DFT results

crystal & symmetry & theory & computed electronic band gap [eV] \\
\hline
monoclinic LaGaSe$_2$ & P2$_1$/m & HSE06 hybrid DFT & 1.89 \\